formula & symmetry & functional & net magnetic moment μ [μ_B/atom] \\
\hline
NaVSb2 & P-6m2 & r2SCAN+rVV10 & 0.1 \\
LaCuSn3 & I4mm & r2SCAN & 0.0 \\
Tl3Se4 & Fd-3m & r2SCAN & 0.0 \\
ZrBeB & Immm & r2SCAN & 0.0 \\
BaSiF6 & R-3 & r2SCAN+rVV10 & 0.0 \\
ThAsH & P4/nmm & PBE & 0.0 \\
La4GeC4 & I-42d & r2SCAN & 0.0 \\
Ba2InO3F & I4mm & r2SCAN+rVV10 & 0.0 \\
Rb2BiH & Pnma & r2SCAN & 0.0 \\
La2NiO4 & Immm & r2SCAN+U & 0.0 \\
NaCaLaF6 & P3 & r2SCAN & 0.0 \\
ThNi2Be2C & I4/mmm & r2SCAN & 0.0 \\